Computed values

At the LAK with a full core hole on r2SCAN geometries level, an O atom (neighbours In at 2.04 Å (which has 4 O), In at 2.06 Å (5 O), In at 2.09 Å (5 O); 2.54 Å from the defect) at an O vacancy (charge 0; the missing O was bonded to 2 In and 1 Ga; nearest metals Ga at 1.6 Å, In at 2.2 Å, In at 2.6 Å, Ga at 3.0 Å and In at 3.6 Å) in amorphous ternary oxide containing indium and gallium in a mole ratio of 3 to 1 (remark: such values missed their lab check; a learned potential made the glass) shows a shift in the O K-edge absorption threshold with respect to the same atom without the defect of -0.53 eV and a change in oxygen K-edge X-ray absorption centroid energy from that of the same atom without the defect of 0.08 eV.
According to DFT (PBEsol), the Al vacancy on Al-terminated I4/mmm Al4Ca(112) (ideal cut, lowest-energy termination) (remark: the same calculation in r2SCAN missed its lab check on pure metals' adatoms) has a migration barrier parallel to [-110] of 0.73 eV and a Q_∥ (E_f + E_m) for diffusion parallel to [-110], stoichiometric crystal at 300 °C of 1.52 eV.
According to ωB97M-V//ωB97X-D3(BJ), the gas-phase dissociation InMe(SMe) → In(SMe) + CH3 (remark: not checked against measurements) has a bond dissociation energy at 0 K of 0.90 eV.
According to PBEsol ΔSCF on r2SCAN+rVV10 geometries, a C atom (in C9H24HfN3; bonded to 2 H, N and C; one of 3 alike) of the adsorbed product of the step O-H* + Hf(NEtMe)4 → O-Hf(NEtMe)3* + HNEtMe on Si(100)-(2×1), with one OH and one H on each dimer, and every OH on the same side of the row (coverage 0.85 per nm²) (remark: not checked against measurements; the product may have lower forms) has a ΔBE(C 1s) vs. gas-phase TEMAHf (reference C bonded to 2 H, N and C) of -0.82 eV.
At the ωB97M-V//r2SCAN+rVV10 level, the etch step (*O)2SiF(OH) + HF(g) + H2O(g) → (*O)2SiF2 + H2O(g) + H2O(g) (HF replacing OH, with H2O as the proton's relay) on amorphous SiO2 with 4.1 OH per nm² (at a site where one Si atom starts bonded to F at 1.59, O at 1.59, O at 1.61, O at 1.63 Å, 1.45 nm² cell) (remark: r2SCAN+rVV10 missed its lab check on barriers; one patch of a glass that a learned potential made; one site of one small amorphous model; the products lie above the transition state; the reference surface relaxed to a lower form; the saddle covers only part of the step; the surface is metastable, as it has a lower form) shows an intrinsic barrier from the adsorbed state of 0.58 eV, a transition-state energy relative to the separated reactants of -0.64 eV and an E_a,overall (largest rise from any state to a later one, incl. desorption) of 1.10 eV.
At the LAK on r2SCAN geometries level, an H atom (neighbours In at 1.84 Å (which has 5 O), In at 1.90 Å (5 O); nearest O at 2.52 and 2.56 Å) at interstitial H (charge -1; as H on metal; nearest metals In at 1.8 Å, In at 1.9 Å, Ga at 2.7 Å, Ga at 3.2 Å and In at 3.4 Å) in a-In–Ga–Zn–O with cation ratio In:Ga:Zn = 2:2:1 (remark: such values missed their lab check, which had only other elements; a learned potential made the glass; usually not the lowest form at this charge) shows a ²H C_Q of 0.065 MHz and an EFG asymmetry parameter η of 0.33.
At the CCSD(T)//ωB97X-D3(BJ) level, the gas-phase DI channel e⁻ + RuBr₄ → 2e⁻ + RuBr₃⁺ + Br (remark: not checked against measurements; a ground state's spin is unsure) shows a thermodynamic threshold (T = 0 K) of 11.13 eV.
At the DFT (PBEsol) level, interstitial H in a stack of amorphous HfO2 and amorphous SiO2 between TiN(001) electrodes with 1.7 more O per nm² (3.2 Å inside the electrode from interface 1 (with the amorphous HfO2), 8.6×10¹³ per cm²) (remark: one site in one model) shows a Bader charge on H of -0.34 e.
According to ωB97M-V/SMD//B3LYP-D4 with 12 explicit outer waters, [In(H₂O)₆]³⁺(aq) + C₂H₄NO₂⁻(aq) ⇌ [In(C₂H₄NO₂)(H₂O)₄]²⁺(aq) + 2 H₂O (ligand, in any protonation state: acetohydroxamate) (remark: this method missed its lab check; the method's mean absolute error on like measurements is 1.8 log units) has a log10 of the complex formation constant at 25 °C of 11.5 and a standard molar Gibbs energy of reaction at 25 °C of -65.7 kJ/mol.
At the ωB97M-V//ωB97X-D3(BJ) level, gaseous MoF2⁺ (quartet, cation of: molybdenum difluoride) shows an E_elec(S = 1/2) − E_elec(S = 3/2) of 0.23 eV.
At the HSE06 + transition-state theory with r2SCAN prefactors level, vacant O site in amorphous In–Ga–Zn oxide (In:Ga:Zn = 4:2:3) (N = 168 atoms, sample 5) (remark: a learned potential made the glass; not checked against measurements) shows a lg(D / cm² s⁻¹) at 100 °C, Fermi level at E_C, with trapping at charge 0 of -21.9, a lg(D / cm² s⁻¹) at 200 °C, Fermi level at E_C, with trapping at charge 0 of -17.5, a lg(D / cm² s⁻¹) at 300 °C, Fermi level at E_C, with trapping at charge 0 of -14.6 and a lg(D / cm² s⁻¹) at 400 °C, Fermi level at E_C, with trapping at charge 0 of -12.6.
According to RPBE, a Mo monomer on bare TaC(100) (remark: the same calculation in r2SCAN+rVV10 missed its lab check on metal adatoms) has a ΔE_ads from the free atom (negative = exothermic) of -2.761 eV.
At the TASK level, a Ga dangling bond (backed by three N) near the interface of Si3N4 on the polar faces of Al0.25Ga0.75N (0.6 Å into the Al0.25Ga0.75N from interface 1, the metal face, (0001), of Al0.25Ga0.75N against Si3N4) (remark: one site in one model; a metastable level in HSE06; the same calculation in HSE06 failed its lab check on Si and SiC) shows a thermodynamic charge transition level ε(+1/0) referenced to the Al₀.₂₅Ga₀.₇₅N valence band maximum of 2.35 eV.
According to DFT (PBEsol), wurtzite AlN alloyed with Sr and Zr at 4.17% and 4.17% of the cation sites, respectively (stress-free, Al₄₄Sr₂Zr₂N₄₈ SQS supercell, one configuration, monodomain) (remark: not checked against measurements) has a C11 of 330 GPa, a C12 of 134 GPa, a C13 of 112 GPa, a C33 of 303 GPa and a C44 of 97 GPa.
According to r2SCAN+rVV10, polar orthorhombic (Pca21) HfO2 with Ti on 6.25% of the cation sites (clamped to the polar phase's (001) plane at +3% biaxial strain, in its own lowest orientation, one quasi-random Hf30Ti2O64 cell) (remark: not checked against measurements) has a smallest of the three pseudocubic lattice parameters of 4.927 Å, an intermediate pseudocubic lattice parameter of 5.148 Å and a longest pseudocubic lattice parameter of 5.379 Å.
At the DFT (r2SCAN) level, a vacancy of Sn next to interstitial H in rutile SnO2 in P42/mnm (charge -3, C1 but nearly Cs symmetry, local vibrational mode: the highest of 3 found about its light atoms, mainly a stretch of O-H) (remark: further local modes may be missing) shows a kinetic energy distribution (KED) fraction for the H atom in the defect of 0.94, a squared amplitude of the normalised mass-weighted eigenvector on one O atom at a distance of 0.98 Å from the defect H of 0.06 and an angle between the c axis and the displacement of the defect H atom of 29 deg.
At the hybrid DFT (HSE06) level, one N atom replacing one O atom in amorphous In-Ga oxide (In:Ga atomic ratio 1:2) (at an O site originally bonded to Ga at 1.79 Å, Ga at 1.83 Å) (remark: a learned potential made the glass; not checked against measurements, and a related check on crystals missed; the RPA puts such levels lower in energy; one site in one model) shows a (−/+) level's depth below the conduction band minimum of 0.90 eV.
According to B2GP-PLYP-D3(BJ)//ωB97X-D3(BJ), the gas-phase dissociative ionization e⁻ + AlH(OH) → AlH + OH⁺ + 2 e⁻ (remark: not checked against measurements) has a thermodynamic threshold (T = 0 K) of 16.99 eV.
At the LDA on r2SCAN+rVV10 geometries level, the Mo/o-Hf₀.₅Zr₀.₅O₂/Mo stack in short circuit ((001)-oriented Pca2_1 film, (110)-oriented metal) (8 cation planes thick, ordered alloy, bcc Mo strained to fit the film, abrupt single-domain model, polarization counted from cubic fluorite, with Ti in place of all the outermost cations at its top interface, at the top electrode) (remark: the same calculation in r2SCAN+rVV10 missed its lab check; includes any change in the interface's bonding) shows an electron barrier with polarization pointing away from the electrode minus that with it pointing toward the electrode of -0.61 eV.
At the PBEsol + Boltzmann transport with a constant mean free path level, BaAu5 in P6/mmm (r2SCAN structure) (remark: not checked against measurements) shows a transverse orbital magnetoresistance Δρ/ρ at Bλ = 100 T nm (averaged over three axes) of 3.4 %, a transverse orbital magnetoresistance Δρ/ρ at Bλ = 1000 T nm (averaged over three axes) of 70 %, an ordinary (orbital) longitudinal magnetoresistance averaged over three axes at a field–mean-free-path product of 100 T nm of 1.8 % and an ordinary (orbital) longitudinal magnetoresistance averaged over three axes at a field–mean-free-path product of 1000 T nm of 29 %.
According to r2SCAN+rVV10, 4H-SiC(0001), with one H on each top Si atom, after adsorbing 8.1 H per nm² (simulation cell with a 0.98 nm² cross-section parallel to the surface) (remark: a rebuilt layer, which a real surface needn't reach; on the hexagonally stacked one of this polytype's two terraces) has a mean net atomic charge (Bader) of added H with 1 C neighbors of 0.02 e and a mean H-C bond length for added H bonded to 1 C of 1.091 Å.
At the PBEsol on rescaled r2SCAN geometries level, a freestanding 0.78-nm-diameter nanowire oriented along the [110] direction of niobium phosphide in I4₁md (longitudinal transport at 300 K, one 14-atom Nb₇P₇ unit per period) (remark: not checked against measurements) shows a ballistic Landauer conductance of 3.46 G₀, a ballistic conductance per unit cross-sectional area of 0.574 ×10¹⁵ S/m², a Sharvin conductance per unit area relative to the bulk value of 7.98, a σ/σ_bulk (same constant τ) of 5.92 and a ratio of majority-spin to total ballistic conductance of 35 %.
At the ωB97M-V//ωB97X-D3(BJ) level, the gas-phase dissociation i-C3F7⁻ → CF3CCF3 + F⁻ (parent molecule: heptafluoroisopropyl radical) (remark: not checked against measurements) shows a 0 K dissociation energy of 4.44 eV.
At the PBEsol ΔSCF on r2SCAN geometries level, an N atom (bonded to 6 Ta at 2.20 to 2.27 Å; 4.4 Å into the electrode from the electrode's outer plane) in a stack of amorphous Al2O3 between TaN(001) electrodes (remark: atoms' shifts narrowly missed their lab check; one small model of the interface; the stack has a lower, rebuilt form) shows a Fermi-level-referenced N 1s binding energy (calibrated with one measured line) of 398.27 eV, a N 1s core-level shift (CLS) with respect to the mean line inside the electrode of 0.01 eV, an initial-state N 1s binding-energy shift with respect to the average line position in the electrode interior of 0.01 eV and a final-state relaxation contribution to the N 1s binding-energy shift with respect to the average line inside the electrode of 0.00 eV.